DFT results

diamond cubic Si (Fd-3m), (111) surface, 9.4 Å film, hydrogen-capped by DFT (LDA) → E_surf with the bulk solid and H2 molecules as reference states 0.051 J/m²